r²SCAN+rVV10 gives w-Al$_{0.67}$Sc$_{0.33}$N:Y with Y at 16.7% of cation sites ((0001) monodomain film, in-plane biaxial strain 0%, a single quasi-random Al$_{24}$Sc$_{16}$Y$_8$N$_{48}$ configuration) (remark: not checked against measurements) a piezoelectric tensor component e$_{33}$ of 2.94 C m⁻², a piezoelectric tensor component e$_{31}$ of -0.83 C m⁻², a piezoelectric tensor component e$_{15}$ of -0.24 C m⁻² and a thin-film piezoelectric stress constant e31,f (clamped) of -3.10 C m⁻².
DFT-PBEsol predicts that wurtzite Al0.75Sc0.25N with Y on 4.17% of the cation sites (stress-free, one quasi-random Al34Sc12Y2N48 cell, single domain) (remark: not checked against measurements) has a piezoelectric tensor component e$_{33}$ of 2.38 C m⁻², a piezoelectric tensor component e$_{31}$ of -0.75 C m⁻², a piezoelectric tensor component e$_{15}$ of -0.30 C m⁻² and a thin-film piezoelectric stress constant e31,f (clamped) of -2.15 C m⁻².
DFT (LDA) predicts that w-Al$_{0.75}$Sc$_{0.25}$N:Ga with Ga at 8.33% of cation sites ((0001) monodomain film, in-plane biaxial strain -2%, a single quasi-random Al$_{32}$Sc$_{12}$Ga$_4$N$_{48}$ configuration) (remark: not checked against measurements) has a piezoelectric tensor component e$_{33}$ of 1.69 C m⁻², a piezoelectric tensor component e$_{31}$ of -0.79 C m⁻², a piezoelectric tensor component e$_{15}$ of -0.45 C m⁻² and a thin-film piezoelectric stress constant e31,f (clamped) of -1.59 C m⁻².
DFT-PBEsol gives polar orthorhombic (Pca21) HfO2 ((111) film at +1% biaxial strain, single domain, axis 1 the long one and 3 along the polarization as counted from fluorite) (remark: not checked against measurements) a piezoelectric tensor component e$_{33}$ of -1.28 C m⁻², a piezoelectric tensor component e$_{31}$ of -1.85 C m⁻², a piezoelectric tensor component e$_{32}$ of -1.45 C m⁻², a piezoelectric tensor component e$_{15}$ of -0.30 C m⁻² and a piezoelectric tensor component e$_{24}$ of 0.68 C m⁻².
DFT (LDA) gives polar orthorhombic (Pca21) HfO2 with Mg on 3.12% of the cation sites and compensating vacancies on 1.56% of the O sites ((001) film at -3% biaxial strain, one quasi-random Hf31MgO63 cell, single domain, axis 1 the long one and 3 along the polarization as counted from fluorite) (remark: not checked against measurements) a piezoelectric tensor component e$_{33}$ of -0.43 C m⁻², a piezoelectric tensor component e$_{31}$ of -0.28 C m⁻², a piezoelectric tensor component e$_{32}$ of -1.54 C m⁻², a piezoelectric tensor component e$_{15}$ of 0.11 C m⁻² and a piezoelectric tensor component e$_{24}$ of 0.92 C m⁻².
DFT-PBEsol predicts that wurtzite-type GaN with magnesium substituted on 4.17% and tin on 4.17% of the cation sites (fully relaxed, single Ga$_{44}$Mg$_2$Sn$_2$N$_{48}$ SQS, single domain) (remark: not checked against measurements) has a piezoelectric tensor component e$_{33}$ of 0.82 C m⁻², a piezoelectric tensor component e$_{31}$ of -0.45 C m⁻², a piezoelectric tensor component e$_{15}$ of -0.31 C m⁻² and a thin-film piezoelectric stress constant e31,f (clamped) of -0.66 C m⁻².
DFT (LDA) gives Sr-doped polar orthorhombic Hf$_{0.5}$Zr$_{0.5}$O$_2$ (Pca2₁) with Sr on 6.25% of cation sites and charge-compensating vacancies on 3.12% of O sites (fully relaxed, one Hf$_{15}$Zr$_{15}$Sr$_2$O$_{62}$ special quasirandom structure (SQS), single-domain, x_1 along the long axis and x_3 along P, with P referenced to fluorite) (remark: not checked against measurements) a piezoelectric tensor component e$_{33}$ of -1.59 C m⁻², a piezoelectric tensor component e$_{31}$ of -0.82 C m⁻², a piezoelectric tensor component e$_{32}$ of -1.73 C m⁻², a piezoelectric tensor component e$_{15}$ of -0.14 C m⁻² and a piezoelectric tensor component e$_{24}$ of 0.60 C m⁻².
DFT-PBEsol predicts that Gd-doped polar orthorhombic ZrO$_2$ (Pca2₁) with Gd on 6.25% of cation sites and charge-compensating vacancies on 1.56% of O sites ((001) thin film under -3% epitaxial strain, equal biaxial, one Zr$_{30}$Gd$_2$O$_{63}$ SQS supercell, single-domain, Cartesian 1 along the longest lattice vector of the polar cell, 3 along +P with fluorite as the zero of polarization) (remark: not checked against measurements; functionals disagree widely) has a piezoelectric tensor component e$_{33}$ of 0.37 C m⁻².
DFT-PBEsol gives HfO$_2$:(Sc,Ta) in the polar Pca2₁ phase, on 3.12% and 3.12% of cation sites respectively (fully relaxed, one Hf$_{30}$ScTaO$_{64}$ special quasirandom structure (SQS), single-domain, x_1 along the long axis and x_3 along P, with P referenced to fluorite) (remark: not checked against measurements) a piezoelectric tensor component e$_{33}$ of -1.32 C m⁻², a piezoelectric tensor component e$_{31}$ of -1.60 C m⁻², a piezoelectric tensor component e$_{32}$ of -1.42 C m⁻², a piezoelectric tensor component e$_{15}$ of -0.24 C m⁻² and a piezoelectric tensor component e$_{24}$ of 0.68 C m⁻².
DFT-PBEsol predicts that Hf$_{0.5}$Zr$_{0.5}$O$_2$:(Y,Nb) in the polar Pca2₁ phase, on 12.5% and 12.5% of cation sites respectively (fully relaxed, one Hf$_{12}$Zr$_{12}$Y$_4$Nb$_4$O$_{64}$ special quasirandom structure (SQS), single-domain, x_1 along the long axis and x_3 along P, with P referenced to fluorite) (remark: not checked against measurements) has a piezoelectric tensor component e$_{33}$ of -1.66 C m⁻², a piezoelectric tensor component e$_{31}$ of -2.00 C m⁻², a piezoelectric tensor component e$_{32}$ of -1.78 C m⁻², a piezoelectric tensor component e$_{15}$ of -0.31 C m⁻² and a piezoelectric tensor component e$_{24}$ of 0.82 C m⁻².
DFT-PBEsol gives wurtzite AlN with B on 25% of the cation sites, with the dopants confined to every second basal plane (stress-free, Al36B12N48 cell, single domain) (remark: not checked against measurements) a piezoelectric tensor component e$_{33}$ of 1.61 C m⁻², a piezoelectric tensor component e$_{31}$ of -0.44 C m⁻², a piezoelectric tensor component e$_{15}$ of -0.31 C m⁻² and a thin-film piezoelectric stress constant e31,f (clamped) of -0.92 C m⁻².
DFT (LDA) gives wurtzite-type GaN with magnesium substituted on 4.17% and zirconium on 4.17% of the cation sites (fully relaxed, single Ga$_{44}$Mg$_2$Zr$_2$N$_{48}$ SQS, single domain) (remark: not checked against measurements) a piezoelectric tensor component e$_{33}$ of 1.00 C m⁻², a piezoelectric tensor component e$_{31}$ of -0.49 C m⁻², a piezoelectric tensor component e$_{15}$ of -0.33 C m⁻² and a thin-film piezoelectric stress constant e31,f (clamped) of -0.79 C m⁻².
DFT-r2SCAN predicts that wurtzite ZnO with Ca on 25% of the cation sites (stress-free, one quasi-random Zn36Ca12O48 cell, single domain) (remark: not checked against measurements) has a piezoelectric tensor component e$_{33}$ of 1.76 C m⁻², a piezoelectric tensor component e$_{31}$ of -0.62 C m⁻², a piezoelectric tensor component e$_{15}$ of -0.43 C m⁻² and a thin-film piezoelectric stress constant e31,f (clamped) of -1.91 C m⁻².
r²SCAN+rVV10 predicts that w-ZnO:Mg with Mg at 66.7% of cation sites (fully relaxed, single Mg$_{32}$Zn$_{16}$O$_{48}$ SQS, single domain) (remark: not checked against measurements) has a piezoelectric tensor component e$_{33}$ of 1.66 C m⁻², a piezoelectric tensor component e$_{31}$ of -0.68 C m⁻², a piezoelectric tensor component e$_{15}$ of -0.44 C m⁻² and a thin-film piezoelectric stress constant e31,f (clamped) of -1.73 C m⁻².
DFT-r2SCAN predicts that Y-doped polar orthorhombic HfO$_2$ (Pca2₁) with Y on 6.25% of cation sites and charge-compensating vacancies on 1.56% of O sites ((001) thin film under -1% epitaxial strain, equal biaxial, one Hf$_{30}$Y$_2$O$_{63}$ SQS supercell, single-domain, Cartesian 1 along the longest lattice vector of the polar cell, 3 along +P with fluorite as the zero of polarization) (remark: not checked against measurements) has a piezoelectric tensor component e$_{33}$ of -0.93 C m⁻², a piezoelectric tensor component e$_{31}$ of -1.13 C m⁻², a piezoelectric tensor component e$_{32}$ of -1.34 C m⁻², a piezoelectric tensor component e$_{15}$ of -0.13 C m⁻² and a piezoelectric tensor component e$_{24}$ of 0.67 C m⁻².
DFT-r2SCAN predicts that wurtzite GaN with B on 8.33% of the cation sites ((0001) film at +2% biaxial strain, one quasi-random Ga44B4N48 cell, single domain) (remark: not checked against measurements) has a piezoelectric tensor component e$_{33}$ of 0.86 C m⁻², a piezoelectric tensor component e$_{31}$ of -0.15 C m⁻², a piezoelectric tensor component e$_{15}$ of -0.08 C m⁻² and a thin-film piezoelectric stress constant e31,f (clamped) of -0.36 C m⁻².
DFT (LDA) gives wurtzite ZnO with Mg on 50% of the cation sites, with the dopants filling adjacent basal planes in turn (stress-free, Zn24Mg24O48 cell, single domain) (remark: not checked against measurements) a piezoelectric tensor component e$_{33}$ of 1.60 C m⁻², a piezoelectric tensor component e$_{31}$ of -0.65 C m⁻², a piezoelectric tensor component e$_{15}$ of -0.48 C m⁻² and a thin-film piezoelectric stress constant e31,f (clamped) of -1.60 C m⁻².
DFT-HSE06 gives wurtzite-type AlN with indium substituted on 16.7% and yttrium on 16.7% of the cation sites (fully relaxed, single Al$_{32}$In$_8$Y$_8$N$_{48}$ SQS, single domain) (remark: not checked against measurements) a piezoelectric tensor component e$_{33}$ of 1.66 C m⁻², a piezoelectric tensor component e$_{31}$ of -0.65 C m⁻², a piezoelectric tensor component e$_{15}$ of -0.40 C m⁻² and a thin-film piezoelectric stress constant e31,f (clamped) of -1.34 C m⁻².
DFT-r2SCAN predicts that wurtzite-type ZnO with lithium substituted on 16.7% and indium on 16.7% of the cation sites (fully relaxed, single Zn$_{32}$Li$_8$In$_8$O$_{48}$ SQS, single domain) (remark: not checked against measurements) has a piezoelectric tensor component e$_{33}$ of 2.08 C m⁻², a piezoelectric tensor component e$_{31}$ of -0.73 C m⁻², a piezoelectric tensor component e$_{15}$ of -0.52 C m⁻² and a thin-film piezoelectric stress constant e31,f (clamped) of -2.21 C m⁻².
DFT-PBEsol gives w-GaN:B with B at 16.7% of cation sites ((0001) monodomain film, in-plane biaxial strain +1%, a single quasi-random Ga$_{40}$B$_8$N$_{48}$ configuration) (remark: not checked against measurements; linear only in small strains; functionals disagree widely) a piezoelectric tensor component e$_{33}$ of 0.23 C m⁻².
DFT-HSE06 predicts that wurtzite-type AlN with magnesium substituted on 12.5% and molybdenum on 4.17% of the cation sites (fully relaxed, single Al$_{40}$Mg$_6$Mo$_2$N$_{48}$ SQS, single domain) (remark: not checked against measurements) has a piezoelectric tensor component e$_{33}$ of 1.82 C m⁻², a piezoelectric tensor component e$_{31}$ of -0.58 C m⁻², a piezoelectric tensor component e$_{15}$ of -0.27 C m⁻² and a thin-film piezoelectric stress constant e31,f (clamped) of -1.27 C m⁻².
DFT-r2SCAN predicts that ZrO$_2$:(Y,Nb) in the polar Pca2₁ phase, on 3.12% and 3.12% of cation sites respectively (fully relaxed, one Zr$_{30}$YNbO$_{64}$ special quasirandom structure (SQS), single-domain, x_1 along the long axis and x_3 along P, with P referenced to fluorite) (remark: not checked against measurements) has a piezoelectric tensor component e$_{33}$ of -1.54 C m⁻², a piezoelectric tensor component e$_{31}$ of -2.14 C m⁻², a piezoelectric tensor component e$_{32}$ of -1.96 C m⁻², a piezoelectric tensor component e$_{15}$ of -0.33 C m⁻² and a piezoelectric tensor component e$_{24}$ of 0.77 C m⁻².
DFT (LDA) predicts that polar orthorhombic (Pca21) HfO2 with Mg on 9.38% of the cation sites and compensating vacancies on 4.69% of the O sites (stress-free, one quasi-random Hf29Mg3O61 cell, single domain, axis 1 the long one and 3 along the polarization as counted from fluorite) (remark: not checked against measurements; functionals disagree widely) has a piezoelectric tensor component e$_{33}$ of -1.23 C m⁻².
DFT-r2SCAN gives wurtzite-type AlN with zinc substituted on 4.17% and vanadium on 2.08% of the cation sites (fully relaxed, single Al$_{45}$Zn$_2$VN$_{48}$ SQS, single domain) (remark: not checked against measurements) a piezoelectric tensor component e$_{33}$ of 1.45 C m⁻², a piezoelectric tensor component e$_{31}$ of -0.55 C m⁻², a piezoelectric tensor component e$_{15}$ of -0.28 C m⁻² and a thin-film piezoelectric stress constant e31,f (clamped) of -0.97 C m⁻².
DFT (LDA) predicts that polar o-HfO$_2$ with 6.25% of the cations replaced by Si ((001) thin film under 0% epitaxial strain, equal biaxial, one Hf$_{30}$Si$_2$O$_{64}$ SQS supercell, single-domain, Cartesian 1 along the longest lattice vector of the polar cell, 3 along +P with fluorite as the zero of polarization) (remark: not checked against measurements) has a piezoelectric tensor component e$_{33}$ of -1.78 C m⁻², a piezoelectric tensor component e$_{31}$ of -1.96 C m⁻², a piezoelectric tensor component e$_{32}$ of -1.58 C m⁻², a piezoelectric tensor component e$_{15}$ of -0.39 C m⁻² and a piezoelectric tensor component e$_{24}$ of 0.91 C m⁻².
DFT-PBEsol gives wurtzite-type GaN with lithium substituted on 12.5% and silicon on 25% of the cation sites (fully relaxed, single Ga$_{30}$Si$_{12}$Li$_6$N$_{48}$ SQS, single domain) (remark: not checked against measurements) a piezoelectric tensor component e$_{33}$ of 0.79 C m⁻², a piezoelectric tensor component e$_{31}$ of -0.38 C m⁻², a piezoelectric tensor component e$_{15}$ of -0.26 C m⁻² and a thin-film piezoelectric stress constant e31,f (clamped) of -0.58 C m⁻².
DFT (LDA) gives wurtzite-type AlN with boron substituted on 12.5% and gadolinium on 12.5% of the cation sites (fully relaxed, single Al$_{36}$B$_6$Gd$_6$N$_{48}$ SQS, single domain) (remark: not checked against measurements) a piezoelectric tensor component e$_{33}$ of 1.56 C m⁻², a piezoelectric tensor component e$_{31}$ of -0.65 C m⁻², a piezoelectric tensor component e$_{15}$ of -0.50 C m⁻² and a thin-film piezoelectric stress constant e31,f (clamped) of -1.39 C m⁻².
DFT-r2SCAN gives orthorhombic Pca2₁ HfO$_2$ with Zr on 75% of cation sites, the dopants ordered in consecutive neighbouring cation planes perpendicular to the polar phase's b axis (fully relaxed (zero stress), Zr$_{24}$Hf$_8$O$_{64}$ supercell, single ferroelectric domain, Voigt axes 1 ∥ long lattice vector and 3 ∥ P counted from fluorite) (remark: not checked against measurements) a piezoelectric tensor component e$_{33}$ of -1.44 C m⁻², a piezoelectric tensor component e$_{31}$ of -1.91 C m⁻², a piezoelectric tensor component e$_{32}$ of -1.78 C m⁻², a piezoelectric tensor component e$_{15}$ of -0.30 C m⁻² and a piezoelectric tensor component e$_{24}$ of 0.71 C m⁻².
DFT-PBEsol gives polar orthorhombic (Pca21) ZrO2 with La on 3.12% of the cation sites and F on 1.56% of the anion sites (stress-free, one quasi-random Zr31LaO63F cell, single domain, axis 1 the long one and 3 along the polarization as counted from fluorite) (remark: not checked against measurements) a piezoelectric tensor component e$_{33}$ of -1.60 C m⁻², a piezoelectric tensor component e$_{31}$ of -1.62 C m⁻², a piezoelectric tensor component e$_{32}$ of -1.75 C m⁻², a piezoelectric tensor component e$_{15}$ of -0.27 C m⁻² and a piezoelectric tensor component e$_{24}$ of 0.79 C m⁻².
DFT (LDA) gives wurtzite AlN with carbon and oxygen impurities occupying 2.08% and 2.08% of the anion sublattice, respectively (unstrained single-domain Al$_{48}$CN$_{46}$O supercell) (remark: not checked against measurements) a piezoelectric tensor component e$_{33}$ of 1.47 C m⁻², a piezoelectric tensor component e$_{31}$ of -0.69 C m⁻², a piezoelectric tensor component e$_{15}$ of -0.34 C m⁻² and a thin-film piezoelectric stress constant e31,f (clamped) of -1.15 C m⁻².
DFT-r2SCAN predicts that w-GaN:Sc with Sc at 33.3% of cation sites (fully relaxed, single Ga$_{32}$Sc$_{16}$N$_{48}$ SQS, single domain) (remark: not checked against measurements) has a piezoelectric tensor component e$_{33}$ of 1.64 C m⁻², a piezoelectric tensor component e$_{31}$ of -0.52 C m⁻², a piezoelectric tensor component e$_{15}$ of -0.24 C m⁻² and a thin-film piezoelectric stress constant e31,f (clamped) of -1.36 C m⁻².
DFT (LDA) gives wurtzite Al$_{0.67}$Sc$_{0.33}$N with Zn on 6.25% of the cation sites and compensating vacancies on 2.08% of the N sites (fully relaxed, single Al$_{29}$Sc$_{16}$Zn$_3$N$_{47}$ SQS, single domain) (remark: not checked against measurements) a piezoelectric tensor component e$_{33}$ of 2.82 C m⁻², a piezoelectric tensor component e$_{31}$ of -0.74 C m⁻², a piezoelectric tensor component e$_{15}$ of -0.28 C m⁻² and a thin-film piezoelectric stress constant e31,f (clamped) of -2.81 C m⁻².